First-principles data

Formula & Space group & Case & Method & Remark & Magnetic moment [Bohr magnetons per atom] \\
\hline
tetragonal Ga2Co3Fe & P4/mmm & (110) surface, d_slab = 6.0 Å & HSE12s & doubtful: the cells may be in different spin or electronic states, so their differences needn't come from the stated change & 1.4 \\
rhombohedral OsFrF6 & R-3 & (11-20) surface, d_slab = 4.0 Å & HSE06 & - & 0.4 \\
WVO4 & Pmn21 & - & r2SCAN & - & 0.4 \\
perovskite VSmO3 & - & (001) surface, d_slab = 8.1 Å & PBEsol & - & 1.4 \\
BaYb2NiO5 & - & (100) film, about 7 Å thick, with Mn for the outermost Ni & PBEsol+SOC & doubtful; 4f moments left out & 0.2 \\
cubic RuRb2I6 & Fm-3m & (111) surface, d_slab = 12.7 Å & HISS & - & 0.2 \\
PtCo2 & - & thin (110)-oriented layer, ~7 Å thick ({100} of the parent cubic lattice) & LDA & - & 1.3 \\
tetragonal MnBaP & P4/nmm & (100) surface, d_slab = 9.4 Å & HSE06 & - & 0.9 \\
tetragonal Mn5Si & P4/mmm & (110) surface, d_slab = 5.8 Å & r2SCAN & - & 3.2 \\
hexagonal MnHf3Sc3Te2 & P-62m & - & SCAN+rVV10 & - & 0.2 \\
hexagonal Cd3Gd & P6_3/mmc & (0001) surface, d_slab = 4.9 Å & HSE06 & - & 2.1 \\
monoclinic Co2TaTe3 & P2_1/m & atomically thin sheet, 2-layer-thick film & r2SCAN+rVV10 & - & 0.4 \\